First-principles data

Within r2SCAN, Ca2MgZn4Si3 [P-4m2] is found to have an unscreened intraband plasma energy of 3.80 eV, a minimum unscreened plasma energy over polarizations of 1.49 eV, a lowest plasmon excitation energy of 13.79 eV, a percentage of solar radiation absorbed by an opaque slab of 48 %, a daylight transmission at 10 nm thickness of 21 % and a width of the hyperbolic frequency range of 0.62 eV.